First-principles data

When the reaction CH3* → CH3(g) (desorption of a radical) at a surface In atom on otherwise H-covered InN(0001) (H on three top atoms in four, a neighbouring In bears H, 1.30 nm² cell) is calculated with r2SCAN+rVV10, the length of the In-C bond before it breaks is 2.17 Å.
When the reaction In(CH3)2* → InCH3* + CH3(g) (desorption of a radical) at a surface As atom at the trench's edge on otherwise clean GaAs(001)-β2(2×4) (2.55 nm² cell) is calculated with r2SCAN+rVV10 (remark: the surface rearranged as it relaxed), the length of the In-C bond before it breaks is 2.15 Å.
When the reaction CH3* → CH3(g) (desorption of a radical) at a surface In atom on mixed-dimer (2×4) reconstruction of otherwise bare InP(001) (a neighbouring P bears nothing, 2.77 nm² cell) is calculated with r2SCAN+rVV10, the length of the In-C bond before it breaks is 2.17 Å.